First-principles data

r²SCAN run on CoCuInSb (Pmn2_1), +2.4% biaxial strain in the (001) plane finished: theoretical band gap = 0.0 eV
HSE06@PBE run on Mg4Hf2SnSiN8 (P1) finished: theoretical smallest direct gap = 3.834 eV
PET-OMat-S (machine-learned potential) run on BCT-zinc(II) oxide, -2.25% uniaxial strain along [100] finished: lowest optical phonon at the zone centre (negative if imaginary) = 51.31 cm⁻¹
LDA run on WTeSe, freestanding sheet, +1.5% biaxial strain in its plane finished: ionization potential = 5.1 eV
PBE+D3(BJ) run on AsI3, sheet finished: electron affinity = 3.9 eV
MACE-MPA-0 (machine-learned potential) run on KLaRu2O6 (Imm2) finished: lowest optical phonon at the zone centre (negative if imaginary) = -58.07 cm⁻¹
GGA-PBE run on LiNaClBr (R3m), +1.5% biaxial strain in the (0001) plane finished: volume = 23 Å³ per atom
r²SCAN run on TiSn3S4Se4 (C2/m) finished: energy of formation = -0.6 eV per atom
GGA-PBE run on Li2AsPS6 (Cm), +3% biaxial strain in the (100) plane, other dimensions held finished: mean electron mass = 2.21 electron masses
GGA-PBE run on HgZnSTe (Pmm2), +1.6% biaxial strain in the (001) plane, other dimensions held (remark: without LO-TO splitting) finished: top optical phonon = 213 cm⁻¹
rev-vdW-DF2 run on LiAc4HgGe2 (R-3m) (remark: doubtful: it includes the strain energy of another functional's geometry) finished: energy of formation = -0.4 eV per atom
GGA-PBEsol run on HfZr3S8 (P-43m) finished: lowest optical phonon at the zone centre (negative if imaginary) = 23.41 cm⁻¹
SevenNet-l3i5+D3(BJ) (machine-learned potential) run on CsRbSnF6 (P-3m1), P-3m1 order with 100% unlike pairs finished: bulk modulus = 24 GPa
SevenNet-l3i5 (machine-learned potential) run on LiBiO3 (R-3) finished: elastic constant C44 = 4.72 GPa, Poisson's ratio (Hill average) = 0.379, longitudinal speed of sound in a polycrystal = 3.569 km/s, transverse speed of sound in a polycrystal = 1.574 km/s, elastic Debye temperature = 224.5 K
GGA-PBE run on ZrVSi4 (F222) (remark: doubtful: it includes the strain energy of another functional's geometry) finished: energy of formation = -0.4 eV per atom
GGA-PBEsol run on Cr2CN (P4/mmm), at 8 GPa finished: volume = 8 Å³ per atom
BLYP run on Hf3TiSSe7, freestanding sheet (remark: doubtful: the gap is so narrow that the bands may be crossed or inverted) finished: theoretical smallest direct gap = 0.111 eV
PET-MAD-S 1.6 (machine-learned potential) run on Sr2CaHf2O7 (I4mm), at 3 GPa finished: volume = 14 Å³ per atom
PW91 run on ThCr2Si2-type BaRh2As2 (I4/mmm) finished: theoretical band gap = 0.0 eV
MACE-MPA-0 (machine-learned potential) run on Bi2RuAlO6 (P4/mmm) (remark: without LO-TO splitting) finished: top optical phonon = 688 cm⁻¹
PBE+D3(BJ) run on W4S7Se (P3m1), +1.6% biaxial strain in the (0001) plane finished: lattice constant a = 3.220 Å, lattice constant c = 24.32 Å, density = 7.901 g/cm³, mean distance to the nearest neighbour = 2.429 Å, shortest distance from W to its first shell of neighbours = 2.413 Å, longest distance from W to its first shell of neighbours = 2.530 Å
GGA-PBEsol run on CsRbSn2I6 (P4/mmm) finished: volume = 47 Å³ per atom
PW91 run on MgCd2ZnS4 (P3m1) finished: theoretical smallest direct gap = 1.631 eV
LDA+U run on SrTi2B2O7 (R32), +1.5% uniaxial strain along [11-20] finished: largest spin moment on one atom = 0.950 μB